Task: estimate the ωB97X-D3(BJ) result for gaseous Mo(CO)4(CNMe) (name: tetracarbonyl(methyl isocyanide)molybdenum).
Answer: ZPVE 2.214 eV

Q: What does r²SCAN give for substitutional fluorine on the oxygen site adjacent to substitutional fluorine on the oxygen site in monoclinic HfO$_{2}$ (charge 0, on the O site with 3 Hf at 2.04 to 2.14 Å, atom: F with 3 Hf at 2.20 to 2.29 Å, 1 F at 2.27 Å and 5 O at 2.55 to 2.77 Å, part of the defect)?
A: The ground-state partial charge on fluorine from Bader analysis is -0.82 e.

Task: estimate the r²SCAN+rVV10 result for one Co atom on free-standing graphene with a single C vacancy under 6% biaxial tensile strain (at the relaxed adatom position) (remark: this method missed its lab check).
Answer: distance from the sheet's mid-plane 0.70 Å

Q: What does r²SCAN give for substitutional carbon on the oxygen site adjacent to substitutional hafnium on the aluminum site in α-Al$_{2}$O$_{3}$ [R$\bar{3}$c] (charge +1, C1 symmetry, local vibrational mode: the only one) (remark: may lie within the host's longitudinal optical band)?
A: The mode kinetic energy fraction on the defect C is 0.65, the squared amplitude of the normalised mass-weighted eigenvector on one Al atom at a distance of 1.97 Å from the defect C is 0.07, the squared amplitude of the normalised mass-weighted eigenvector on one Al atom at a distance of 1.95 Å from the defect C is 0.07, the kinetic energy distribution (KED) fraction for one oxygen atom in the vicinity of the defect is 0.06 and the tilt of the defect C atom's oscillation direction away from the c-axis is 50 °.

Q: What does ωB97M-V without VV10//ωB97X-D3(BJ) give for gaseous Mo(CO)5(PH3) (name: pentacarbonyl(phosphine)molybdenum) (remark: not checked against measurements)?
A: The α$_{iso}$ (static, electronic) is 22.7 Å³.

Task: estimate the LAK on r²SCAN geometries result for an O atom (bonded to 2 In and 1 Ga at 1.81 to 2.31 Å) in low-density amorphous structure of InGaZnO$_{4}$ at 5.24 grams per cubic centimetre (defect-free quenched configuration #3) (remark: such values missed their lab check; a learned potential made the glass).
Answer: NQCC C_Q for ¹⁷O 5.10 MHz

Task: estimate the r²SCAN+rVV10 result for the reaction O-H* + MoO2Cl2 → O-MoO2Cl* + HCl at a full inhibitor layer of (diethylamino)trimethylsilane (bound by SiMe3(NEt2) + H* → SiC3H9* + C4H11N; 2.8 per nm²) on non-crystalline SiO$_{2}$ with 4.1 surface OH groups per square nanometer (1.45 nm² periodic slab model) (remark: not checked against measurements; one patch of a glass that a learned potential made; the slab has a lower form).
Answer: energy of the transition state with respect to the separated reactants 0.72 eV, ΔE‡ (from the adsorbed state) 1.19 eV, energy change of reaction from isolated reactants to adsorbed products 0.08 eV and ΔE$_{r}$ for non-interacting reactants going to non-interacting products 0.28 eV

Q: What does r²SCAN+rVV10//rev-vdW-DF2 give for the (0001) face of Ni$_{2}$Al$_{3}$ [P$\bar{3}$m1] (outer planes as cut: Al/Al/Ni/Al at depths of 0.0/1.4/2.5/3.2 Å, axes: 4.0 × 4.0 × 4.9 Å) (remark: not checked against measurements)?
A: The E$_{vac}$ − E$_{F}$ is 4.54 eV.

Q: What does r²SCAN + transition-state theory with a kT/h prefactor give for a Si dangling bond (three O back bonds) near the interface of SiO$_{2}$ with the polar faces of 4H-SiC (4.6 Å into the amorphous SiO2 from interface 1, the Si face, (0001), of 4H-SiC against SiO2, total charge 0, reaction: Si-Cl + H2O → Si-OH + HCl) (remark: one path at one site in one model; an end point may not be fully relaxed; a higher saddle may be missing; not checked against measurements)?
A: The log10(k$_{forward}$ [s⁻¹]), ZPE included, at 125 °C is -3.9 and the log10(k$_{forward}$ [s⁻¹]), ZPE included, at 400 °C is 3.2.

Q: What does transition-state theory on optB88-vdW//r²SCAN+rVV10 give for the reaction MoCl5 → MoCl4* + Cl* at a full inhibitor layer of (dimethylamino)trimethylsilane (bound by SiMe3(NMe2) + H* → SiC3H9* + C2H7N; 3.9 per nm²), less one molecule per cell, on amorphous Ta2O5 with 4.7 OH per nm² (1.27 nm² cell, gas at 10 Pa) (remark: not checked against measurements; a higher saddle may lie on the way; an unconfirmed saddle; one patch of a glass that a learned potential made; the slab has a lower form; with estimated vibrations)?
A: The Arrhenius activation energy of the reaction from the adsorbed state at 400 °C is 0.78 eV, the decadic logarithm of the rate coefficient in s⁻¹ for reaction out of the adsorbed state at 400 °C is 7.0 and the log10(r$_{fwd}$ / s⁻¹) per site at 400 °C, reverse reaction neglected is -1.5.

Task: estimate the HSE06 band edges on the r²SCAN+rVV10 line-up result for a short-circuited VN(111)/HfO$_{2}$(001)/VN(111) capacitor with a polar Pca2_1 film and N-terminated electrodes (film thickness 8 cation planes, misfit strain taken up by rock-salt VN, sharp interfaces, no domain walls, P measured from cubic fluorite) (remark: this method missed its lab check; an electrode reconstructed).
Answer: electron barrier Φ$_{e}$ at the interface with negative bound polarization charge 2.96 eV, electron Schottky barrier height with polarization pointing toward the interface 4.53 eV, hole injection barrier at the electrode from which the polarization points away 3.28 eV and hole Schottky barrier height with polarization pointing toward the interface 1.71 eV

Q: What does LDA give for polar orthorhombic (Pca21) Hf0.5Zr0.5O2 with Lu on 6.25% of the cation sites and Ta on 6.25% of the cation sites (stress-free, one quasi-random Hf14Zr14Lu2Ta2O64 cell, single domain, axis 1 the long one and 3 along the polarization as counted from fluorite) (remark: not checked against measurements)?
A: The piezoelectric stress constant e33 is -1.57 C m⁻², the piezoelectric stress constant e31 is -1.28 C m⁻², the piezoelectric stress constant e32 is -1.47 C m⁻², the piezoelectric stress constant e15 is -0.17 C m⁻² and the piezoelectric stress constant e24 is 0.75 C m⁻².

Task: estimate the r²SCAN ΔSCF result for a substitutional rhodium dopant in diamond-cubic Ge [Fd$\bar{3}$m] (at the measured lattice, charge -1, atom: Ge with 1 Rh at 2.34 Å and 3 Ge at 2.47 to 2.49 Å, 2.3 Å from the defect) (remark: such values missed their lab check; one k-point can split like atoms by about 0.3 eV).
Answer: Ge 2p core-level shift relative to the perfect crystal -0.40 eV, Ge 2p initial-state CLS vs. defect-free bulk -0.37 eV and final-state term of the Ge 2p CLS (referenced to the defect-free bulk) -0.03 eV

Q: What does r²SCAN ΔSCF on r²SCAN+rVV10 geometries give for a surface Co atom (bonded to 7 Si, and to Si of the adsorbate; 0.4 Å below the adsorbate-free surface's top heavy atom) beside reacted SiH3(NiPr2) (split into C6H16NSi (on Co and Si) and H (on Co and Si)) on clean Si-Co-Si trilayer-terminated CoSi$_{2}$(111) (θ = 0.91 nm⁻²) (remark: its lab check passed, but had no case like this; its calibration, in a metal, may not carry over; other products may be lower)?
A: The cobalt 2p3/2 electron binding energy below the Fermi level after calibration against a single experimental peak is 778.68 eV.

Task: estimate the PBE0-D3(BJ)//ωB97X-D3(BJ) result for dissociative electron attachment to gas-phase CBr$_{2}$I yielding Br⁻ and CBrI (remark: not checked against measurements).
Answer: 0 K thermochemical threshold energy -0.66 eV

Q: What does r²SCAN (VASP) give for Si_Al at the (111) intrinsic stacking fault in AlN [F$\bar{4}$3m] (q = +1) (remark: not checked against measurements; uncertain by about 0.02 eV from the potential step across the fault)?
A: The dopant segregation energy at the site closest to the fault plane, taken from the side of the polar fault with the lower dopant energy, negative values meaning segregation is favored is 0.264 eV and the dopant segregation energy at the most favorable site near the fault, taken from the side of the polar fault with the lower dopant energy, negative values meaning segregation is favored is 0.058 eV.

Q: What does rev-vdW-DF2 give for the reaction SiOCH(CH2N(CH3)2)(CH3)* → dmap* + Si* on Cu(111) (dmap: 1-dimethylamino-2-propoxide)?
A: The O-Si bond length in the transition state (breaking bond) is 2.56 Å, the ν$_{imag}$ of the transition state (magnitude, slab frozen) is 108 1/cm, the q$_{ads}$(TS), net Bader charge is -0.20 e and the zero-point energy correction to the forward activation energy is -0.04 eV.

Q: What does HSE06 ΔSCF on r²SCAN geometries give for an In atom (with a share of the trapped electrons; neighbours O at 2.20, 2.21, 2.23, 2.26 and 2.39 Å; nearest metal Zn at 2.88 Å; 1.75 Å from the defect) at an O vacancy (charge 0; the missing O was bonded to 2 In and 2 Zn; nearest metals In at 1.7 Å, Zn at 2.3 Å, In at 2.5 Å, Zn at 2.6 Å and Zn at 3.1 Å) in amorphous ternary oxide containing indium and zinc in a mole ratio of 1 to 3 (remark: not checked against measurements; a learned potential made the glass; it may ionize in a larger cell; includes a lasting rearrangement of the glass)?
A: The XPS chemical shift ΔE$_{b}$ of the In 3d level relative to its mean in the defect-free film is -0.70 eV.

Q: What does HSE06 give for antisite arsenic on the gallium sublattice in zinc blende GaAs (charge +1, spin 1/2, about Td symmetry, nucleus: As with 4 As at 2.53 to 2.54 Å, part of the defect, 2.53 Å from the atom with the most spin) (remark: the isotropic part lacks core polarization; in a test radical the isotropic part was over 25% off the all-electron value)?
A: The arsenic-75 hyperfine tensor eigenvalue with the smallest absolute value is 2904 MHz, the principal HFCC A(⁷⁵As), intermediate in magnitude is 2904 MHz and the ⁷⁵As principal hyperfine coupling constant of largest magnitude is 2904 MHz.

Task: estimate the r²SCAN+rVV10 result for a vacuum-separated ZrO$_{2}$ (100) slab containing 6 cation layers and constructed from the monoclinic structure (space group P21/c) (HCl coverage of 1 per 28 Å² on each side) (remark: not checked against measurements).
Answer: layer-averaged cation Bader charge (cation layer 1 from the surface, mean of top and bottom) 2.62 e, layer-averaged cation Bader charge (cation layer 2 from the surface, mean of top and bottom) 2.67 e and layer-averaged cation Bader charge (cation layer 3 from the surface, mean of top and bottom) 2.67 e

Q: What does rev-vdW-DF2//r²SCAN+rVV10 give for the reaction Ru(EtCp)(NC4H4) → Ru(EtCp)* + NC4H4* (Ru(EtCp)(NC4H4) = (ethylcyclopentadienyl)(pyrrolyl)ruthenium) at a full inhibitor layer of butanethiol (bound by BuSH → C4H9S* + ½ H2; 5.7 per nm²), less one molecule per cell, on bare ruthenium(0001) (1.57 nm² periodic slab model) (remark: not checked against measurements; the inhibitors move aside, over an unknown barrier)?
A: The energy change of reaction from isolated reactants to adsorbed products is 0.88 eV.

Task: estimate the scalar-relativistic r²SCAN result for the B + Ag system (two neutral atoms in free space) (lowest-energy state found, ratio of the interatomic potential to the unscreened nuclear repulsion) (remark: not checked against measurements).
Answer: Coulomb screening factor for atoms 1.5 Å apart 0.000487, Coulomb screening factor for atoms 1.6 Å apart -0.000144 and Coulomb screening factor for atoms 1.8 Å apart -0.000894

Q: What does r²SCAN give for La-for-Hf substitution in a monoclinic HfO$_{2}$(001) stack with Ti$_{3}$AlC(001) electrodes on both sides (interface #1, 5.3 Å from the electrode's outermost atomic layer, in the monoclinic phase of HfO$_{2}$, CN = 7 (O), 7.5×10¹³/cm²) (remark: one site in one model)?
A: The charge state at the electrode Fermi level is -1 e, the ΔN$_{Bader}$ of the electrode due to the defect (positive for electrons gained) is -0.22, the Bader charge of the La atom is 2.14 e and the nearest-neighbor distance of the La atom, to O is 2.24 Å.

Task: estimate the RPBE-D3//r²SCAN+rVV10 result for SiMe3Cl adsorbed on bare Si(100), with buckled dimers (p(2×2)) (coverage 0.85 × 10¹⁴ cm⁻², molecular state) (remark: the same calculation in r2SCAN+rVV10 missed its lab check; at best metastable, as a reacted form is lower in r2SCAN+rVV10).
Answer: adsorption energy, defined as E(adsorbate/surface) − E(surface) − E(free adsorbate) -0.53 eV

Q: What does optB88-vdW//PBE0-D3(BJ) give for the gas-phase reaction Al(Me-amd)I2 → Al(CH3NC(CH3)NCH2)I2 + H (Me-amd: N,N'-dimethylacetamidinate) (remark: not checked against measurements)?
A: The ΔH_298K of reaction is 354.1 kJ mol⁻¹.

Q: What does PBEsol on r²SCAN+rVV10 geometries give for a slab model of the tetragonal Hf$_{0.5}$Zr$_{0.5}$O$_{2}$ (100) surface (P42/nmc, free-standing, 8 cation layers) (Miller indices referred to a 3.6 × 3.6 × 5.2 Å cell, alternating Hf and Zr planes, 2×1 supercell, clean surfaces) (remark: not checked against measurements; it may have no barrier to the lower form; only metastable)?
A: The specific surface energy (mean of both faces) is 1.60 J m-2, the relative energy ΔE referenced to monoclinic P21/c bulk is 571.0 meV per cation and the magnitude of the vacuum potential step across the slab is 1.41 eV.

Q: What does ωB97M-V/SMD//B3LYP-D4 give for Ge–Sn bond cleavage in GeH$_{3}$-SnH$_{3}$ (a cluster model of GeSn) by HF$_{2}$⁻ in aqueous solution (adduct-free direct pathway, 1 M etchant, 3 added explicit waters) (remark: this method missed its lab check)?
A: The ΔG$_{RC}$ relative to isolated reactants (T = 25 °C) is 29.0 kJ mol⁻¹, the Gibbs energy of the first intermediate relative to the separated reactants (with the bond broken and a new group on the center, 25 °C) is 113.3 kJ/mol, the relative free energy of the bond-cleaved second intermediate bearing a new group on its center (25 °C, sum of isolated reactants set to zero) is 112.7 kJ mol⁻¹, the G(TS3, H transfer) − G(isolated reactants) at 25 °C is 123.9 kJ mol⁻¹ and the Gibbs free energy change from the separated reactants to the product complex at 25 °C is 39.1 kJ mol⁻¹.

Task: estimate the scalar-relativistic LDA result for the H + C system (two neutral atoms in free space) (energies in the center-of-mass system, classical scattering by the repulsive branch of the lowest state identified) (remark: not checked against measurements).
Answer: σ$_{m}$ at 100 eV 0.372 Å², σ$_{m}$ at 300 eV 0.128 Å² and σ$_{m}$ at 1000 eV 0.0279 Å²

Q: What does r²SCAN+rVV10 give for the reaction N-H* + Ru(EtCp)2 → N-Ru(EtCp)* + EtCpH (Ru(EtCp)2 = bis(ethylcyclopentadienyl)ruthenium) at a full inhibitor layer of trichloro(propyl)silane (bound by Si(nPr)Cl3 + H* → SiC3H7Cl2* + HCl; 2.6 per nm²) on amorphous Si3N4 with 4.3 NH2 and 4.3 NH per nm² (1.16 nm² cell) (remark: one patch of a glass that a learned potential made; the slab has a lower form)?
A: The Bader partial charge on the reacting N atom in the transition-state structure is -1.58 e, the Bader partial charge on the reacting H atom in the transition-state structure is 0.07 e, the Bader partial charge on the reacting Ru atom in the transition-state structure is 0.78 e and the Bader partial charge on the reacting C atom in the transition-state structure is -0.18 e.

Q: What does scalar-relativistic PBE0 give for the Mo + Sn system (two neutral atoms in free space) (lowest-lying state found, measured from the free-atom dissociation limit) (remark: not checked against measurements)?
A: The interaction energy at a separation of 0.35 Å is 8303.9 eV, the interaction energy at a separation of 0.4 Å is 5692.7 eV, the interaction energy at a separation of 0.45 Å is 4071.3 eV, the interaction energy at a separation of 0.5 Å is 3018.1 eV, the interaction energy at a separation of 0.6 Å is 1735.6 eV and the interaction energy at a separation of 0.7 Å is 1010.2 eV.

Task: estimate the r²SCAN result for the generalized stacking fault at half the 1/2[1$\bar{1}$1] slip vector on (110) in Mo [Im$\bar{3}$m] (short repeat cell) (remark: rough).
Answer: excess volume per unit fault area, ΔV/A 0.18 Å

Q: What does r²SCAN give for HfSb [P213] (r2SCAN structure)?
A: The v$_{F}$ (Fermi-surface average) is 6.26 ×10⁵ m/s.